AlBP2 [P-4m2] by LDA (remark: doubtful: it includes the strain energy of another functional's geometry) -> alloy formation enthalpy from the F4̄3m parent compounds AlP and BP 264.3 meV atom⁻¹